Computed values

an antipolar Pbca HfO2 (211) slab in vacuum (5 cation layers) (Miller indices referred to a 10.0 × 5.2 × 5.0 Å cell, under +1.5% biaxial strain, clean surfaces) was studied in one-shot HSE06 on r2SCAN+rVV10 orbitals and geometries (remark: not checked against measurements; it may have no barrier to the lower form; only metastable), where its γ_surf (mean of both faces, relative to the equally strained crystal) equals 1.31 J m⁻² and its E − E_bulk(monoclinic P21/c, unstrained) equals 451.8 meV per cation.